K2YBiSe2S2 [P2/m] by mBEEF => enthalpy of mixing ΔH_mix from the P2/m end members K2YBiS4 and K2YBiSe4 3.724 meV per atom
trigonal HgGeS [P3m1, trigonal] by rVV10 => C33 24.64 GPa, C44 1.58 GPa, Poisson's ratio (Voigt–Reuss–Hill average) 0.391
orthorhombic HfTaNbC3 [Imm2, orthorhombic], -1% uniaxial strain along [100] by r2SCAN => cell parameter a 3.165 Å, lattice constant b 4.530 Å, cell parameter along the c axis 9.621 Å, crystal density 11.76 g/cm3, mean nearest-neighbour distance 2.241 Å, shortest Ta–neighbor distance in the first coordination shell 2.226 Å
orthorhombic VNiIrPt [Pmmm, orthorhombic] by HSE06 (remark: doubtful) => ΔH_f -0.53 eV/atom
monoclinic ScCuSnS3 [P2_1/m, monoclinic] by r2SCAN => min. optical phonon freq. at Γ (imag. as negative) 51.12 1/cm, average high-frequency dielectric constant 9.944, mean long-wavelength refractive index 3.153
tetragonal K2TlTaSe4 [I-42m, tetragonal] by ωB97X => computed direct band gap 7.384 eV
orthorhombic TiTaAl2 [Cmmm, orthorhombic] by BEEF-vdW => density of states within about 0.2 eV of the Fermi energy 0.622 states/eV per atom, mean Fermi velocity ⟨v_F⟩ 4.317 10⁵ m/s, direction-averaged ω_p 5.086 eV, bulk resistivity × MFP, directional mean 9.999 10⁻¹⁶ Ω m²
trigonal Y2Pt3AuAl2 [P3m1, trigonal] by PET-OMat-S (machine-learned potential) => C44 48.72 GPa, Poisson's ratio (Voigt–Reuss–Hill average) 0.327, isotropic aggregate V_P 4.083 km s⁻¹, aggregate shear-wave velocity V_S 2.068 km s⁻¹, Debye temperature derived from elastic moduli 257.4 K
orthorhombic Sr4BiAs [Cmcm, orthorhombic] by r2SCAN+SOC => computed energy gap 0.00 eV
hexagonal ScCuSn [P6_3mc, hexagonal], on the lattice of ScPtSn by r2SCAN => mean nearest-neighbour distance 2.736 Å, mean bond length between the Cu site and its 7 nearest neighbours 2.753 Å
orthorhombic Hf2VTiN4 [Pmm2, orthorhombic] by HSE06 => net magnetic moment μ 0.22 μB per atom
tetragonal BaMgRh2N2 [P4/mmm, tetragonal], on the lattice of CaMgRh2N2 by HSE06 => computed energy gap 0.00 eV
Sr2AgAuBi2 [Cm] by PET-MAD-S 1.6 (machine-learned potential) => atomic volume 30.0 Å³ per atom
monoclinic barium disilicide (BaSi2) [C2/m, monoclinic] by PBEsol => density of states within about 0.2 eV of the Fermi energy 0.371 states/eV per atom, total-energy difference E − E_P-3m1 55.65 meV per atom
orthorhombic NbSi [Pnma, orthorhombic] by r2SCAN => density of states within about 0.2 eV of the Fermi energy 0.514 states/eV per atom, total-energy difference E − E_Cmcm 18.33 meV per atom
tetragonal Zr3PbO8 [I-42m, tetragonal] by PBEsol => incompressibility 180 GPa
Cu2MgSiO4 [C2/m] by MACE-MPA-0+D3(BJ) (machine-learned potential) => atomic volume 10.3 Å³ per atom
rhombohedral La2FeSn [R3m, rhombohedral] by PBEsol (remark: not the ground state) => atomic volume 24.4 Å³ per atom
orthorhombic Rh2Zr3Cd [Fmmm, orthorhombic] by HSE06 (remark: without LO-TO splitting) => highest Γ-point phonon frequency 233 1/cm
monoclinic HBiS2 [C2/m, monoclinic] by r2SCAN+D3(BJ) => direction-averaged hole mass m_h (harmonic mean) 0.442 m_0, maximum zone-centre vibrational frequency of the computational cell 2621 1/cm
tetragonal Rh4Pt [I4/m, tetragonal] by r2SCAN => min. optical phonon freq. at Γ (imag. as negative) 151.5 1/cm
tetragonal BaGaSiF [P4/nmm, tetragonal], on the lattice of BaAlSiF by HSE06 (remark: doubtful) => density of states within about 0.2 eV of the Fermi energy 0.081 states/eV per atom
Mg3ZnSeTe3 [Pm] by PBEsol => min. optical phonon freq. at Γ (imag. as negative) 36.98 1/cm
orthorhombic ZrPtAg2 [Cmcm, orthorhombic], on the lattice of ZrPtPd2 by PBEsol => λ_e-ph 0.559, electron MFP at 300 K 4.076 nm
triclinic Li2HgCl3I [P1, triclinic] by PBEsol (remark: without LO-TO splitting) => highest Γ-point phonon frequency 364 1/cm
tetragonal Ba2ZrSnO6 [I4/m, tetragonal] by PBEsol (remark: doubtful) => c-axis lattice thermal conductivity at 300 K 5.342 W/m·K
trigonal CSn3 [P3m1, trigonal] by HISS => computed energy gap 0.00 eV
tetragonal YScRuAg [P4mm, tetragonal] by r2SCAN => ΔH_f -0.47 eV/atom
rhombohedral ordered HgS0.75Te0.25 [R3m, rhombohedral] by PET-OMAD-S (machine-learned potential) (remark: without LO-TO splitting) => highest Γ-point phonon frequency 280 1/cm
orthorhombic FeSeS [Pmn2_1, orthorhombic] by PBEsol => conduction-band effective mass 1.59 m_0
tetragonal Hf3NbC4 [P4/mmm, tetragonal] by r2SCAN => basal-plane ρ_e-ph at 300 K 23.82 micro-ohm cm, ρ_ph(300 K) along c 16.78 micro-ohm cm, λ_e-ph 0.518, electron MFP at 300 K 8.282 nm
tetragonal Al2SbBi [I-42d, tetragonal] by PET-MAD-S 1.6 (machine-learned potential) => lattice thermal conductivity (κ_xx + κ_yy + κ_zz)/3 at 300 K 17.80 W/m·K, κ_L perpendicular to c at 300 K 18.02 W/m·K, c-axis lattice thermal conductivity at 300 K 17.36 W/m·K, average κ_L at 300 K (isotopically pure) 17.92 W/m·K